Computed values

With WC, we obtain for Al4As3P (P-43m) (remark: doubtful: it includes the strain energy of another functional's geometry) a ΔE_mix vs. F4̄3m AlAs and F4̄3m AlP of 6.262 meV atom⁻¹.